Calculations on an O vacancy with added H and OH near the interface of SiO2 on Si0.75Ge0.25(001) strained to Si (0.3 Å into the Si0.75Ge0.25 from interface 1) with r²SCAN (remark: one site in one model; a lower structure may be missing; not checked against measurements) yield a binding energy (positive if bound) relative to a free H atom and a free OH radical (charge 0 before and after) of 6.60 eV, a binding energy (positive if bound) relative to a free H atom and a free OH radical (Fermi level at the VBM of Si0.75Ge0.25) of 6.60 eV, a binding energy (positive if bound) relative to a free H atom and a free OH radical (Fermi level at mid-gap of Si0.75Ge0.25) of 6.60 eV and a binding energy (positive if bound) relative to a free H atom and a free OH radical (Fermi level at the CBM of Si0.75Ge0.25) of 6.60 eV.